DFT results

HSE12s predicts that ordered ZnS₀.₄Te₀.₆(100) surface (space group I-4m2) (4.1 Å thick layer) (remark: doubtful: it includes the strain energy of another functional's geometry) has a specific surface energy of 0.2 J/m².